Calculations on As on Ge's site in diamond-cubic Ge (space group Fd-3m) (charge +1) with PBEsol yield a distance from As to Ge (the 4 nearest Ge) of 2.51 Å.
With HSE06 (relaxed in HSE06), we obtain for oxygen interstitial in melt-quenched amorphous InGaZnO4 (270 K/ps) (at a site where it rests at charge 0 as a peroxide ion, with O bonded to Ga at 1.95 Å, Zn at 2.02 Å, and O bonded to Zn at 1.95 Å, In at 2.15 Å, Fermi level at the conduction band minimum, against ½O2) (remark: a learned potential made the glass; not checked against measurements, and a related check on crystals missed; one site in one model) a formation energy (charge 0) of 0.65 eV, a formation energy (charge -1) of 0.02 eV and a formation energy (charge -2) of -1.38 eV.